Task: estimate the r²SCAN with semicore states result for a Zn atom (bonded to 4 O at 1.92 to 2.06 Å) in amorphous InGaZnO4 quenched at 3 K/ps (defect-free quenched configuration #2) (remark: such values missed their lab check; a learned potential made the glass).
Answer: ⁶⁷Zn quadrupole coupling C_Q (eQV_zz/h) -20.6 MHz